Compound, Symmetry, System, Functional, Remark, ²⁷Al CQ [MHz], Integrated spin magnetization in the atom's Voronoi volume [electrons]
alpha-Al2O3, R-3c, "C on O's site next to Si on Al's site, charge 0, spin 1/2, about C1 symmetry, nucleus: Al with 5 O at 1.87 to 2.05 Å and 1 C at 2.04 Å, 2.04 Å from the atom with the most spin", r2SCAN on HSE06 geometries, -, -6.03, 0.035
wurtzite AlN, P63mc, "Ge on Al's site next to interstitial H, charge -1, spin 1/2, about Cs symmetry, nucleus: Al with 4 N at 1.85 to 1.90 Å, 3.18 Å from the atom with the most spin", r2SCAN on HSE06 geometries, this charge is never the stable one, -3.81, -0.001